r2SCAN+rVV10 run on (0001) face of beta-Si3N4 carrying 6.0 NH2 sites and 6.0 NH sites per nm², band of the antisymmetric Si-N stretch of NH bonded to two Si (one mode per cell) at the reacting site after the step N-H* + MoF6 → N-MoF5* + HF, cell area 1.5 nm² (remark: such values missed their lab check in r2SCAN+rVV10; other bonds also changed, which the equation doesn't show; the product may have lower forms; less sure, as it couples to atoms that were held) finished: harmonic wavenumber = 942 cm-1
PBEsol run on bare Ru(0001), band of the rock of CH3 bonded to C (the 3rd highest in wavenumber of 4 such; 2 modes per cell) at the reacting site before the step ZnEt* → Zn* + Et* (earlier: ZnEt2 dissociates at its bond to Et), 1.0 nm² cell (remark: such values missed their lab check in r2SCAN+rVV10) finished: harmonic wavenumber (intensity-weighted mean) = 977 cm-1
r2SCAN+rVV10 run on α-cristobalite SiO2(101) with a single-silanol density of 4.9 nm⁻², band of the torsion of OH bonded to Sn (one mode per cell) at the reacting site before the step Sn-O-H* + HfCl4 → Sn-O-HfCl3* + HCl (earlier: SnCl4 binds at O-H and loses Cl as HCl, then H2O replaces the grafted group's Cl with OH, releasing HCl (three times)), cell area 1.6 nm² (remark: such values missed their lab check in r2SCAN+rVV10; less sure, as it couples to atoms that were held) finished: harmonic wavenumber = 422 cm-1, harmonic wavenumber with D in place of H = 308 cm-1
r2SCAN run on 4H-silicon carbide, magnesium-titanium pair (MgSi–TiSi), 4H polytype, charge -2, C1 symmetry, local vibrational mode: the 3rd highest of 5, mostly of atoms other than the defect's Mg, in a phonon gap (remark: its lab check passed, but had no case like this) finished: harmonic wavenumber = 704 cm-1, harmonic wavenumber (²⁶Mg in place of ²⁴Mg at the defect's Mg) = 702 cm-1
r2SCAN+rVV10 run on clean Mo(110), band of the wag of H bonded to Mo and Si (one mode per cell) at the reacting site before the step SiH3* → SiH2* + H* (earlier: SiH4 dissociates at its bond to H), cell area 1.1 nm² (remark: such values missed their lab check in r2SCAN+rVV10) finished: harmonic wavenumber = 332 cm-1, harmonic wavenumber with D in place of H = 239 cm-1
r2SCAN+rVV10 run on bare GaN(10-10), band of the torsion of CH3 bonded to N (one mode per cell) at the reacting site after the step Hf(NMe2)4 → Hf(NMe2)3* + NMe2*, 1.0 nm² cell (remark: the product may have lower forms) finished: harmonic wavenumber = 384 cm-1
rev-vdW-DF2 run on Ge(100)-(2×1), with one H on each dimer atom, band of the antisymmetric C-H stretch of CH3 bonded to C (2 modes per cell) at the reacting site after the step Ge-H* + Hf(NEtMe)4 → Ge-NEtMe* + HfH(NEtMe)3, 1.3 nm² cell (remark: the product may have lower forms) finished: harmonic wavenumber (intensity-weighted mean) = 3012 cm-1
PBEsol run on bare ZnO(10-10) in the wurtzite structure, band of the Mo-O stretch of O bonded to Mo (one mode per cell) at the reacting site after the step MoO2Cl2 → MoO2Cl* + Cl*, cell area 1.3 nm² (remark: such values missed their lab check in r2SCAN+rVV10; the product may have lower forms) finished: harmonic wavenumber = 1022 cm-1
r2SCAN+rVV10 run on Si(110) slab with H atoms on the remaining surface sites, band of the Si-H stretch of SiH bonded to three Si (mixed with the As-H stretch of AsH2 bonded to Ge; 2 modes per cell) at the reacting site after the step AsH3(g) → AsH2* + H* (at two bonded surface atoms (bare Ge and bare Ge)), cell area 1.3 nm² (remark: the product may have lower forms) finished: harmonic wavenumber (intensity-weighted mean) = 2165 cm-1, anharmonic wavenumber (Morse estimate) = 2087 cm-1, harmonic wavenumber with D in place of H = 1556 cm-1
PBEsol run on hydroxylated m-HfO2(-111) with 2.3 terminal and 2.3 bridging OH groups per nm², band of the bend of OH bonded to two Hf (the highest in wavenumber of 6 such; one mode per cell) at the reacting site after the step O-H* + TaCl5 → O-TaCl4* + HCl, cell area 1.3 nm² (remark: such values missed their lab check in r2SCAN+rVV10; the product may have lower forms) finished: harmonic wavenumber = 1144 cm-1
PBEsol at r2SCAN's lattice run on gallium arsenide, boron-vacancy pair (BGa–VAs), charge +1, Cs symmetry, local vibrational mode: the highest of 3 finished: harmonic wavenumber (64-site cell, one k-point) = 628 cm-1
rev-vdW-DF2 run on clean Si0.5Ge0.5(001)-2×1, band of the Si-H stretch of SiH bonded to two Ge and Si (one mode per cell) at the reacting site after the step Si2H6(g) → Si2H5* + H* (at the two atoms of one dimer (bare Si and bare Si)), cell area 2.5 nm² (remark: the product may have lower forms) finished: harmonic wavenumber = 2069 cm-1
RPBE at r2SCAN's lattice run on sapphire (aluminum oxide), nitrogen-vacancy pair (NO–VAl), charge -1, C1 symmetry, local vibrational mode: the only one, mainly a stretch of O-N (remark: its lab check passed, but had no case like this; may lie within the host's longitudinal optical band) finished: harmonic wavenumber = 895 cm-1
PBEsol run on clean Ir(111), band of the antisymmetric deformation of CH3 bonded to Ir (mixed with the antisymmetric deformation of CH3 bonded to Ga; 2 modes per cell) at the reacting site after the step GaMe3 → GaMe2* + Me*, cell area 1.0 nm² (remark: such values missed their lab check in r2SCAN+rVV10; the product may have lower forms) finished: harmonic wavenumber (intensity-weighted mean) = 1361 cm-1